Formula & Case & Method & Remark & Result \\
\hline
Si(111), with one H on each top Si atom & surface Si atom (bonded to H and 3 Si; 1.0 Å below the adsorbate-free surface's top heavy atom) beside reacted H2O2 (split into 2 × OH (on Si)), coverage 0.87 per nm² & r2SCAN ΔSCF on r2SCAN+rVV10 geometries & other products may be lower & Si 2p3/2 core ionization energy (relative to the vacuum level of the surface with no adsorbate, calibrated using one experimental peak) 104.06 eV; Si 2p3/2 BE shift from the substrate signal 0.06 eV; Si 2p3/2 initial-state shift vs. the substrate line -0.15 eV; core-hole screening contribution to the Si 2p3/2 BE shift relative to the substrate signal 0.21 eV \\
a-SiO$_{2}$ with OH coverage of 4.1 nm⁻² & surface Si atom (bonded to 3 O, and to O of the adsorbate; 1.3 Å below the adsorbate-free surface's top heavy atom) beside reacted benzaldehyde (inserted into a surface Si-O bond), θ = 0.69 nm⁻² & PBEsol ΔSCF on r2SCAN+rVV10 geometries & its lab check passed, but had no case like this; one small patch, and a learned potential made the glass; the surface is metastable, as it has a lower form; other products may be lower & Si 2p3/2 core ionization energy (relative to the vacuum level of the surface with no adsorbate, calibrated using one experimental peak) 108.70 eV; Si 2p3/2 BE shift from the substrate signal 0.11 eV \\